DFT results

PBEsol barriers and modes in the five-frequency model gives Sb in Ag at 415 °C and −0.5 GPa (remark: positive pressure is hydrostatic tension) a log10 of the solute's D in cm²/s of -13.68.
PBEsol barriers and modes in the five-frequency model gives Ta dissolved in Cu at 550°C under −0.8 GPa (remark: positive pressure is hydrostatic tension) a log10 of the solute's D in cm²/s of -14.26.
PBEsol barriers and modes in the five-frequency model predicts that Nb dissolved in Cu at 560°C under −1.5 GPa (remark: positive pressure is hydrostatic tension) has a log10 of the solute's D in cm²/s of -13.96.